Crystal & Space group & Case & Method & Remark & Result \\
\hline
CdHgS$_{2}$ & Cmmm & - & mBJ & - & calculated band gap 1.65 eV \\
InMnF$_{3}$(100) & C2/m & 10.8 Å film & r2SCAN & not the ground state & net magnetic moment 1.00 μB per atom \\
Ga$_{3}$PAs$_{2}$ & Pm & neutral As monovacancy (site 1 of 4), 24-atom cell & r2SCAN & - & calculated gap between filled and empty levels 0.000 eV \\
copper indium ditelluride (CuInTe$_{2}$) & R3m & neutral In antisite on the Cu site, 28-atom cell & r2SCAN & - & mean outward shift of the defect site's first shell of neighbours 0.220 Å; largest shift of a host atom 0.227 Å \\
Ta$_{3}$TiC$_{2}$Sn$_{2}$(11$\bar{2}$0) & P3m1 & 8.0 Å film & HSEsol+SOC & - & density of states within about 0.2 eV of the Fermi level 0.394 states/eV per atom \\
Ba$_{4}$SrCa$_{2}$ & R$\bar{3}$m & - & PET-MAD-S 1.6 (machine-learned potential) & - & shear modulus (Hill average) 4.81 GPa; Young's modulus (Hill average) 12.55 GPa; elastic constant C11 22.38 GPa; elastic constant C12 6.41 GPa; elastic constant C13 3.09 GPa; elastic constant C33 26.10 GPa \\
SrCu$_{2}$Si$_{2}$ & I4/mmm & - & r2SCAN & - & formation energy -0.38 eV per atom \\
Ba$_{3}$Pb$_{5}$ & Cmcm & Ga dopant on a Pb site (11-fold site), 1 in 20 & r2SCAN & - & lattice constant a 11.31 Å; lattice constant b 9.219 Å; lattice constant c 11.41 Å; mean distance from the doped site to its 11 nearest neighbours 3.556 Å; change in volume per atom -0.519 % \\
Sn$_{2}$PtS$_{4}$Se$_{2}$ & Cm & sheet, 1 layer & HSE06+D3 & - & calculated smallest direct gap 2.271 eV \\
Si$_{4}$C$_{3}$Ge & Pmc2$_{1}$ & neutral Ge antisite on the Si site (next to 2 C), 32-atom cell, from the pure elements & PBEsol & - & formation energy 0.63 eV \\
UCu$_{2}$As$_{2}$(11$\bar{2}$0) & P$\bar{3}$m1 & 4.0 Å film & HSE12s & - & largest spin moment on one atom 1.950 μB \\
Ru$_{2}$Pt$_{3}$ & R$\bar{3}$m & Pd dopant on a Pt site (next to 12 Pt), 1 in 21 & HSE06 & doubtful: it includes the strain energy of another functional's geometry & substitution energy -0.08 eV \\
Sc$_{2}$Sn$_{5}$Ge & Amm2 & - & r2SCAN & - & density 6.429 g/cm³; mean distance to the nearest neighbour 2.898 Å; lattice constant a 5.772 Å; lattice constant b 5.996 Å; lattice constant c 11.29 Å; mean distance from Ge to its 12 nearest neighbours 3.393 Å \\
Ni$_{6}$SbTe$_{2}$(100) & I4mm & 5.6 Å film & BEEF-vdW & doubtful: it includes the strain energy of another functional's geometry & surface energy 1.03 J/m² \\
KAuBr$_{3}$(100) & C2/m & 21.5 Å film & vdW-DF3-opt2 & - & ionization potential 5.79 eV \\
RbTiSe$_{2}$(001) & C2/c & 11.0 Å film & r2SCAN & - & largest spin moment on one atom 0.871 μB \\